{"compound": "K₂Na₂Sm₄Nb₂O₁₃", "space_group": "C2/c, No. 15", "method": "r2SCAN", "bulk modulus divided by modulus of rigidity": 1.96, "longitudinal sound velocity vL [km s⁻¹]": 5.35, "shear wave velocity [km s⁻¹]": 2.95, "average speed of sound [km s⁻¹]": 3.29, "Debye temperature (ΘD) [K]": 398, "theoretical minimum κL [W/m-K]": 1.0}
{"compound": "HfIr₂", "space_group": "I4₁/amd, No. 141", "method": "r2SCAN", "product of resistivity and electron mean free path along the least favourable axis [×10⁻¹⁶ Ω m²]": 32.3}
{"compound": "SrCu₂Zn₁₀", "space_group": "Fmmm, No. 69", "method": "r2SCAN", "mean atoms-in-molecules (AIM) charge on Sr [e]": 1.29, "mean atoms-in-molecules (AIM) charge on Cu [e]": -0.27, "mean atoms-in-molecules (AIM) charge on Zn [e]": -0.08}
{"compound": "Tl₂Nb₃Cl₉", "space_group": "C2/m, No. 12", "method": "r2SCAN+rVV10", "minimum niobium–chlorine bond distance d_min [Å]": 2.46, "minimum thallium–chlorine bond distance d_min [Å]": 3.05}
{"compound": "CsCoScSe₃", "space_group": "Cmcm, No. 63", "method": "r2SCAN+rVV10", "average Bader volume per Cs atom [Å³]": 36.1, "average Bader volume per Co atom [Å³]": 13.4, "average Bader volume per Sc atom [Å³]": 10.7, "average Bader volume per Se atom [Å³]": 33.9}
{"compound": "Ba₂CuUO₆", "space_group": "I4/mmm, No. 139", "method": "r2SCAN+U", "minimum copper–oxygen bond distance d_min [Å]": 1.99, "minimum uranium–oxygen bond distance d_min [Å]": 2.02, "minimum barium–oxygen bond distance d_min [Å]": 2.90}
{"compound": "CaNpO₂(SeO₃)₂", "space_group": "P1̄, No. 2", "method": "r2SCAN+U", "average Bader volume per Ca atom [Å³]": 11.9, "average Bader volume per Np atom [Å³]": 14.5, "average Bader volume per Se atom [Å³]": 16.1, "average Bader volume per O atom [Å³]": 15.6}
{"compound": "CaIrCuSi2", "space_group": "I-4m2", "method": "r2SCAN", "reflectivity for light of wavelength 450 nm [%]": 33, "reflectivity for light of wavelength 550 nm [%]": 51, "reflectivity for light of wavelength 633 nm [%]": 68, "reflectivity for light of wavelength 650 nm [%]": 70}